Relaxed structures from a DFT study of interstitial H near the interface of pseudomorphic Ge on Si(001)

They can include metastable forms and reference structures, such as a clean host or a free molecule. Learned potentials proposed many of the starting structures, and made any amorphous part.

A periodic cell (Ge240HSi240, charge +1), relaxed in HSE06:
481
Lattice="12.174 12.174 0 -12.174 12.174 0 0 0 33.8162" pbc="T T T"
Ge -0.608 1.827 0.703
Ge 3.044 3.044 0.703
Ge -1.826 5.479 0.703
Ge 1.827 6.696 0.704
Ge -6.695 7.913 0.703
Ge 5.479 7.914 0.703
Ge -3.043 9.131 0.703
Ge 9.131 9.132 0.704
Ge 0.609 10.349 0.703
Ge -7.913 11.566 0.703
Ge 4.261 11.566 0.703
Ge -4.26 12.783 0.703
Ge 7.913 12.784 0.704
Ge -0.608 14.001 0.703
Ge 3.044 15.218 0.703
Ge -5.478 16.436 0.703
Ge 6.696 16.435 0.703
Ge -1.825 17.653 0.704
Ge 1.826 18.87 0.703
Ge 0.609 22.523 0.703
Ge -0.001 0.001 2.168
Ge -1.218 3.653 2.168
Ge 2.434 4.87 2.168
Ge -6.088 6.087 2.167
Ge 6.086 6.088 2.167
Ge -2.435 7.305 2.168
Ge 1.217 8.522 2.167
Ge -7.305 9.739 2.167
Ge 4.869 9.74 2.168
Ge -3.653 10.957 2.167
Ge 8.521 10.957 2.168
Ge -0.001 12.174 2.167
Ge -8.523 13.392 2.167
Ge 3.651 13.392 2.167
Ge -4.87 14.609 2.167
Ge 7.304 14.61 2.168
Ge -1.218 15.827 2.167
Ge 2.434 17.044 2.167
Ge -2.436 19.479 2.167
Ge 1.217 20.696 2.167
Ge -3.044 3.044 3.627
Ge 0.608 4.261 3.627
Ge 4.26 5.479 3.627
Ge -4.262 6.696 3.627
Ge -0.609 7.913 3.627
Ge -9.131 9.131 3.627
Ge 3.042 9.131 3.627
Ge -5.479 10.348 3.626
Ge 6.695 10.348 3.627
Ge -1.827 11.566 3.627
Ge 10.347 11.566 3.627
Ge -10.349 12.783 3.627
Ge 1.825 12.783 3.627
Ge -6.697 14 3.627
Ge 5.477 14 3.627
Ge -3.044 15.217 3.627
Ge 0.608 16.435 3.627
Ge 4.26 17.652 3.627
Ge -4.262 18.87 3.627
Ge -0.61 20.088 3.627
Ge 1.215 2.435 5.088
Ge -3.654 4.87 5.088
Ge -0.002 6.087 5.088
Ge 3.65 7.304 5.087
Ge -4.871 8.522 5.088
Ge 7.302 8.522 5.088
Ge -1.219 9.739 5.088
Ge -9.741 10.956 5.087
Ge 2.432 10.957 5.088
Ge -6.089 12.173 5.087
Ge 6.085 12.174 5.088
Ge -2.436 13.391 5.088
Ge 9.737 13.391 5.088
Ge 1.215 14.609 5.087
Ge -7.306 15.826 5.087
Ge 4.867 15.826 5.088
Ge -3.654 17.043 5.087
Ge -0.003 18.261 5.087
Ge 3.651 19.478 5.088
Ge -1.219 21.913 5.088
Ge -0.611 1.826 6.549
Ge 3.041 3.044 6.549
Ge -1.828 5.479 6.549
Ge 1.824 6.696 6.549
Ge -6.697 7.913 6.549
Ge 5.476 7.913 6.548
Ge -3.045 9.13 6.549
Ge 9.128 9.13 6.549
Ge 0.606 10.348 6.549
Ge -7.915 11.565 6.548
Ge 4.258 11.565 6.549
Ge -4.263 12.781 6.548
Ge 7.91 12.783 6.549
Ge -0.611 14 6.549
Ge 3.041 15.217 6.548
Ge -5.481 16.434 6.548
Ge 6.693 16.435 6.549
Ge -1.829 17.651 6.548
Ge 1.823 18.87 6.548
Ge 0.607 22.522 6.549
Ge -1.221 3.652 8.01
Ge 2.432 4.869 8.01
Ge 6.083 6.086 8.009
Ge -2.438 7.304 8.011
Ge 1.214 8.522 8.011
Ge -7.307 9.739 8.01
Ge 4.865 9.738 8.009
Ge -3.654 10.956 8.011
Ge 8.518 10.956 8.01
Ge -0.003 12.174 8.011
Ge 12.171 12.174 8.009
Ge -8.524 13.391 8.009
Ge 3.648 13.391 8.009
Ge -4.873 14.606 8.008
Ge 7.3 14.609 8.01
Ge -1.221 15.826 8.01
Ge 2.43 17.044 8.008
Ge 6.085 18.261 8.01
Ge -2.438 19.477 8.009
Ge 1.215 20.695 8.01
Ge 0.605 4.261 9.471
Ge 4.258 5.478 9.472
Ge -4.264 6.696 9.472
Ge -0.612 7.913 9.472
Ge 3.04 9.13 9.472
Ge -5.481 10.347 9.472
Ge 6.69 10.347 9.47
Ge -1.829 11.565 9.473
Ge 10.344 11.565 9.47
Ge -10.351 12.782 9.47
Ge 1.823 12.782 9.473
Ge -6.699 13.999 9.471
Ge 5.473 14.001 9.47
Ge -3.048 15.213 9.469
Ge 9.126 15.219 9.47
Ge 0.606 16.434 9.471
Ge 4.256 17.653 9.468
Ge -4.265 18.867 9.47
Ge -0.612 20.085 9.47
Ge 3.041 21.304 9.471
Ge 1.214 2.434 10.931
Ge -3.656 4.87 10.933
Ge -0.004 6.087 10.932
Ge 3.648 7.303 10.933
Ge -4.873 8.522 10.934
Ge 7.297 8.519 10.93
Ge -1.221 9.739 10.934
Ge -9.742 10.956 10.931
Ge 2.43 10.955 10.934
Ge -6.089 12.173 10.932
Ge 6.079 12.173 10.93
Ge -2.438 13.391 10.934
Ge 9.733 13.391 10.93
Ge 1.212 14.608 10.933
Ge -7.308 15.825 10.931
Ge 4.86 15.827 10.929
Ge -3.659 17.038 10.928
Ge -0.003 18.26 10.933
Ge 3.649 19.478 10.932
Ge -1.223 21.911 10.93
Ge -0.615 1.828 12.39
Ge 3.039 3.044 12.392
Ge -1.829 5.48 12.395
Ge 1.821 6.696 12.395
Ge -6.699 7.912 12.396
Ge 5.473 7.912 12.395
Ge -3.047 9.13 12.397
Ge 9.124 9.127 12.389
Ge 0.605 10.347 12.396
Ge -7.915 11.564 12.393
Ge 4.255 11.565 12.395
Ge -4.264 12.781 12.396
Ge 7.904 12.783 12.389
Ge -0.612 13.998 12.396
Ge 3.038 15.218 12.395
Ge -5.483 16.432 12.395
Ge 6.685 16.441 12.387
Ge -1.832 17.642 12.387
Ge 1.824 18.868 12.394
Ge 0.605 22.519 12.39
Ge 8.508 10.953 13.846
Ge 12.166 12.172 13.847
Ge 7.283 14.61 13.843
Ge -2.45 19.466 13.841
Ge -1.221 3.652 13.854
Ge 2.431 4.869 13.855
Ge 6.08 6.084 13.855
Ge -2.438 7.304 13.858
Ge 1.213 8.521 13.858
Ge -7.306 9.74 13.856
Ge 4.863 9.738 13.855
Ge -3.655 10.957 13.858
Ge -0.005 12.172 13.857
Ge -8.519 13.393 13.851
Ge 3.643 13.39 13.855
Ge -4.871 14.608 13.857
Ge -1.22 15.824 13.858
Ge 2.431 17.043 13.857
Ge 6.083 18.261 13.858
Ge 1.215 20.695 13.854
Ge 0.604 4.265 15.317
Ge 4.255 5.479 15.318
Ge -4.264 6.697 15.318
Ge -0.613 7.914 15.319
Ge 3.038 9.131 15.318
Ge -5.48 10.346 15.318
Ge 6.688 10.347 15.316
Ge -1.829 11.564 15.319
Ge 10.336 11.562 15.3
Ge -10.352 12.782 15.301
Ge 1.82 12.781 15.318
Ge -6.698 13.999 15.318
Ge 5.467 14.002 15.315
Ge -3.046 15.215 15.319
Ge 9.106 15.235 15.293
Ge 0.607 16.432 15.319
Ge 4.257 17.652 15.317
Ge -4.268 18.864 15.315
Ge -0.618 20.06 15.292
Ge 3.043 21.3 15.316
Ge 9.688 13.393 16.742
Ge -1.257 21.882 16.741
Ge 1.226 2.43 16.771
Ge -3.658 4.871 16.785
Ge -0.004 6.088 16.785
Ge 3.646 7.304 16.782
Ge -4.87 8.522 16.785
Ge 7.289 8.515 16.777
Ge -1.22 9.739 16.785
Ge -9.735 10.966 16.771
Ge 2.427 10.955 16.783
Ge -6.086 12.175 16.782
Ge 6.069 12.172 16.777
Ge -2.435 13.39 16.784
Ge 1.214 14.607 16.784
Ge -7.304 15.827 16.782
Ge 4.864 15.826 16.784
Ge -3.655 17.042 16.782
Ge -0.003 18.258 16.785
Ge 3.651 19.478 16.785
Si -0.659 1.877 18.122
Si 0.598 22.452 18.121
Si 3.039 3.058 18.191
Si -1.83 5.481 18.189
Si 1.821 6.7 18.189
Si -6.694 7.909 18.188
Si 5.469 7.911 18.19
Si -3.045 9.13 18.191
Si 9.114 9.117 18.184
Si 0.604 10.348 18.191
Si -7.908 11.552 18.191
Si 4.249 11.565 18.189
Si -4.259 12.781 18.192
Si 7.89 12.785 18.184
Si -0.61 13.999 18.191
Si 3.04 15.217 18.19
Si -5.479 16.437 18.191
Si 6.689 16.436 18.188
Si -1.829 17.649 18.189
Si 1.826 18.867 18.189
Si 11.856 12.069 19.302
Si 2.44 4.881 19.546
Si -6.087 6.087 19.545
Si 6.087 6.088 19.543
Si -2.438 7.305 19.546
Si 1.211 8.523 19.545
Si -7.292 9.735 19.546
Si 4.851 9.735 19.54
Si 8.469 10.94 19.526
Si -3.648 10.957 19.545
Si 0 12.174 19.545
Si -8.436 13.42 19.52
Si 3.648 13.392 19.544
Si -4.839 14.619 19.541
Si 7.294 14.61 19.542
Si -1.208 15.828 19.543
Si 2.437 17.043 19.545
Si -2.441 19.473 19.541
Si -1.229 3.657 19.552
Si 1.211 20.687 19.552
H -11.252 12.477 20.208
Si 0.612 4.271 20.894
Si 4.265 5.484 20.907
Si -4.262 6.697 20.903
Si -0.612 7.914 20.904
Si -9.121 9.126 20.893
Si 3.033 9.13 20.905
Si -5.47 10.347 20.907
Si 6.665 10.339 20.907
Si 10.264 11.538 20.926
Si -1.824 11.566 20.905
Si 1.824 12.783 20.904
Si -6.643 14.018 20.92
Si 5.472 14.001 20.903
Si -3.025 15.223 20.908
Si 9.117 15.222 20.901
Si 0.614 16.435 20.904
Si 4.262 17.652 20.902
Si -4.263 18.869 20.905
Si -0.616 20.077 20.901
Si -10.036 12.887 21.136
Si 1.223 2.502 22.324
Si -3.655 4.874 22.264
Si -0.002 6.09 22.264
Si 3.653 7.309 22.264
Si -4.866 8.521 22.265
Si 7.303 8.521 22.261
Si -1.216 9.74 22.263
Si -9.694 10.907 22.324
Si 2.434 10.959 22.262
Si -6.069 12.173 22.268
Si 6.083 12.177 22.261
Si -2.427 13.392 22.263
Si 9.732 13.405 22.261
Si 1.219 14.609 22.262
Si -7.292 15.838 22.267
Si 4.868 15.828 22.262
Si -3.646 17.046 22.263
Si 0.002 18.257 22.264
Si 3.653 19.477 22.263
Si -1.214 21.9 22.261
Si -0.614 1.819 23.631
Si -1.827 5.479 23.619
Si 1.828 6.699 23.62
Si -6.692 7.913 23.62
Si 5.479 7.915 23.623
Si -3.04 9.131 23.621
Si 9.129 9.131 23.622
Si 0.609 10.35 23.62
Si 4.259 11.567 23.621
Si -4.248 12.785 23.627
Si 7.91 12.783 23.622
Si -0.604 14.002 23.622
Si 3.044 15.219 23.62
Si -5.468 16.441 23.627
Si 6.694 16.435 23.62
Si -1.823 17.654 23.622
Si 1.827 18.87 23.619
Si 0.601 22.526 23.631
Si -7.871 11.564 23.658
Si -9.098 15.244 23.658
Si 0.003 0.001 24.991
Si -1.218 3.656 24.98
Si 2.442 4.892 25
Si -6.086 6.087 24.978
Si 6.092 6.093 24.982
Si -2.432 7.305 24.979
Si 1.218 8.525 24.978
Si -7.284 9.727 25
Si 4.87 9.742 24.978
Si -3.644 10.956 24.982
Si 8.523 10.958 24.978
Si 0.003 12.176 24.979
Si -8.513 13.395 24.995
Si 3.653 13.394 24.978
Si -4.864 14.611 24.98
Si 7.304 14.611 24.978
Si -1.214 15.827 24.978
Si 2.436 17.044 24.977
Si -2.432 19.479 24.979
Si 1.22 20.694 24.98
Si -3.044 3.043 26.336
Si 0.61 4.262 26.339
Si 4.272 5.489 26.349
Si -4.259 6.696 26.334
Si -0.606 7.914 26.335
Si -9.128 9.132 26.339
Si 3.045 9.133 26.335
Si -5.462 10.347 26.348
Si 6.696 10.35 26.335
Si -1.82 11.567 26.338
Si 10.346 11.565 26.34
Si -10.343 12.785 26.344
Si 1.828 12.785 26.336
Si -6.684 14.004 26.345
Si 5.479 14.001 26.335
Si -3.039 15.22 26.337
Si 0.611 16.437 26.335
Si 4.262 17.653 26.334
Si -4.257 18.874 26.338
Si -0.607 20.089 26.337
Si 1.22 2.438 27.697
Si -3.651 4.871 27.692
Si 0.001 6.089 27.694
Si 3.656 7.313 27.699
Si -4.861 8.518 27.699
Si 7.307 8.525 27.694
Si -1.214 9.74 27.694
Si -9.735 10.956 27.697
Si 2.437 10.959 27.692
Si -6.081 12.174 27.698
Si 6.089 12.176 27.692
Si -2.431 13.393 27.693
Si 9.74 13.393 27.694
Si 1.219 14.611 27.692
Si -7.3 15.83 27.698
Si 4.871 15.827 27.692
Si -3.649 17.046 27.693
Si 0.003 18.262 27.692
Si 3.654 19.478 27.694
Si -1.215 21.914 27.695
Si -1.825 5.479 29.05
Si -6.693 7.914 29.05
Si 0.612 10.349 29.05
Si 4.263 11.567 29.049
Si 7.914 12.784 29.05
Si -0.606 14.002 29.05
Si 3.045 15.219 29.049
Si 6.697 16.436 29.048
Si -1.824 17.654 29.05
Si 1.828 18.87 29.05
Si -0.608 1.827 29.051
Si 3.047 3.046 29.052
Si 1.828 6.697 29.05
Si 5.483 7.919 29.053
Si -3.037 9.13 29.053
Si 9.132 9.133 29.051
Si -7.909 11.566 29.052
Si -4.255 12.785 29.053
Si -5.473 16.438 29.053
Si 0.611 22.523 29.051
Si 0.002 0.001 30.407
Si -1.216 3.654 30.407
Si 2.436 4.872 30.407
Si -6.086 6.087 30.406
Si 6.089 6.09 30.408
Si -2.432 7.304 30.409
Si 1.219 8.523 30.407
Si -7.302 9.739 30.407
Si 4.872 9.743 30.408
Si -3.649 10.957 30.408
Si 8.523 10.959 30.407
Si 0.002 12.175 30.406
Si -8.52 13.393 30.407
Si 3.654 13.393 30.405
Si -4.866 14.611 30.408
Si 7.305 14.61 30.406
Si -1.215 15.827 30.406
Si 2.436 17.044 30.406
Si -2.433 19.48 30.406
Si 1.219 20.696 30.407
Si -3.043 3.044 31.764
Si 0.61 4.262 31.764
Si 4.263 5.48 31.764
Si -4.26 6.696 31.764
Si -0.606 7.913 31.765
Si -9.129 9.131 31.764
Si 3.045 9.132 31.764
Si -5.476 10.349 31.764
Si 6.698 10.351 31.765
Si -1.824 11.566 31.764
Si 10.349 11.567 31.764
Si -10.346 12.784 31.764
Si 1.828 12.784 31.763
Si -6.693 14.002 31.764
Si 5.479 14.001 31.763
Si -3.041 15.219 31.765
Si 0.61 16.436 31.764
Si 4.262 17.653 31.763
Si -4.259 18.872 31.765
Si -0.607 20.088 31.764
Si 1.218 2.436 33.116
Si -3.652 4.87 33.115
Si 0.001 6.087 33.116
Si 3.653 7.306 33.116
Si -4.869 8.522 33.116
Si 7.305 8.524 33.116
Si -1.216 9.74 33.116
Si -9.738 10.957 33.115
Si 2.435 10.958 33.115
Si -6.086 12.175 33.115
Si 6.088 12.176 33.116
Si -2.433 13.392 33.116
Si 9.74 13.393 33.116
Si 1.218 14.609 33.115
Si -7.304 15.827 33.115
Si 4.87 15.827 33.115
Si -3.651 17.045 33.116
Si 0.001 18.262 33.115
Si 3.653 19.479 33.115
Si -1.217 21.914 33.116
